Calculated properties

gas-phase dissociation Te(vinyl)Cl → Te(vinyl) + Cl; B2GP-PLYP-D3(BJ)//ωB97X-D3(BJ) (remark: not checked against measurements); bond dissociation energy at 0 K 2.55 eV
gas-phase dissociation Zr(MeCp)2Me(OMe) → Zr(MeCp)Me(OMe) + MeCp; PBE0-D3(BJ)//ωB97X-D3(BJ) (remark: not checked against measurements); bond dissociation energy at 0 K 3.79 eV
the gas-phase dissociation InHF → InF + H; PBE0-D3(BJ)//ωB97X-D3(BJ) (remark: not checked against measurements); bond dissociation energy at 0 K 0.70 eV
the gas-phase dissociation IrCl → Ir + Cl; PBE0-D3(BJ)//ωB97X-D3(BJ) (remark: not checked against measurements); bond dissociation energy at 0 K 3.49 eV
gas-phase MoFCl3 fragmenting into MoFCl2 and atomic chlorine; ωB97M-V//ωB97X-D3(BJ) (remark: not checked against measurements); bond dissociation energy at 0 K 3.29 eV
gas-phase dissociation ZnEt(SH) → Zn(SH) + C2H5; CCSD(T)//ωB97X-D3(BJ) (remark: not checked against measurements); bond dissociation energy at 0 K 3.01 eV
gas-phase SbFBr2 fragmenting into SbBr2 and atomic fluorine; ωB97M-V//ωB97X-D3(BJ) (remark: not checked against measurements); bond dissociation energy at 0 K 4.50 eV
gas-phase dissociation AlMe2(SiH3) → AlMe(SiH3) + CH3; CCSD(T)//ωB97X-D3(BJ) (remark: not checked against measurements); bond dissociation energy at 0 K 3.45 eV
loss of CO from MoBr2(CO)2 to give MoBr2(CO) in the gas phase; ωB97M-V//ωB97X-D3(BJ) (remark: not checked against measurements); bond dissociation energy at 0 K 1.55 eV
loss of NCO from AsCl2(NCO) to give AsCl2 in the gas phase; ωB97M-V//ωB97X-D3(BJ) (remark: not checked against measurements); bond dissociation energy at 0 K 3.22 eV
the gas-phase dissociation ZrEtCl → ZrCl + C2H5; ωB97M-V//ωB97X-D3(BJ) (remark: not checked against measurements; a ground state's spin is unsure); bond dissociation energy at 0 K 2.96 eV
gas-phase dissociation InMe(dmae) → In(dmae) + CH3, dmae: 2-dimethylaminoethoxo; ωB97M-V//ωB97X-D3(BJ) (remark: not checked against measurements); bond dissociation energy at 0 K 0.81 eV
gas-phase ZrCl3(NSi2H6) fragmenting into ZrCl2(NSi2H6) and atomic chlorine; r2SCAN-D4//ωB97X-D3(BJ) (remark: not checked against measurements); bond dissociation energy at 0 K 5.02 eV
gas-phase dissociation SnH3(SiMe3) → SnH2(SiMe3) + H; r2SCAN-D4//ωB97X-D3(BJ) (remark: not checked against measurements); bond dissociation energy at 0 K 3.00 eV
gas-phase AlF2Br fragmenting into AlF2 and atomic bromine; ωB97M-V//ωB97X-D3(BJ) (remark: not checked against measurements); bond dissociation energy at 0 K 4.27 eV
gas-phase dissociation V(OiPr)3 → V(OiPr)2 + OiPr; PBE0-D3(BJ)//ωB97X-D3(BJ) (remark: not checked against measurements); bond dissociation energy at 0 K 3.38 eV
gas-phase dissociation HfCpF → HfCp + F; CCSD(T)//ωB97X-D3(BJ) (remark: not checked against measurements; spin-contaminated); bond dissociation energy at 0 K 6.79 eV
gas-phase dissociation Si(O)MeCl → SiOCl + CH3; PBE0-D3(BJ)//ωB97X-D3(BJ) (remark: not checked against measurements); bond dissociation energy at 0 K 3.57 eV
the gas-phase dissociation MoH2F2 → MoHF2 + H; PBE0-D3(BJ)//ωB97X-D3(BJ) (remark: not checked against measurements; a ground state's spin is unsure); bond dissociation energy at 0 K 2.49 eV
the gas-phase dissociation SiClBr3 → SiBr3 + Cl; B2GP-PLYP-D3(BJ)//ωB97X-D3(BJ) (remark: not checked against measurements); bond dissociation energy at 0 K 4.42 eV
gas-phase dissociation AlH2(SiMe3) → AlH(SiMe3) + H; r2SCAN-D4//ωB97X-D3(BJ) (remark: not checked against measurements); bond dissociation energy at 0 K 3.30 eV
loss of OAc from Zn(OAc)2 to give Zn(OAc) in the gas phase; r2SCAN-D4//ωB97X-D3(BJ) (remark: not checked against measurements); bond dissociation energy at 0 K 4.09 eV
gas-phase dissociation Ni(CO)2(SMe2) → Ni(CO)(SMe2) + CO; PBE0-D3(BJ)//ωB97X-D3(BJ) (remark: not checked against measurements); bond dissociation energy at 0 K 1.53 eV
gas-phase dissociation TiCl3(StBu) → TiCl3 + StBu; PBE0-D3(BJ)//ωB97X-D3(BJ) (remark: not checked against measurements); bond dissociation energy at 0 K 2.71 eV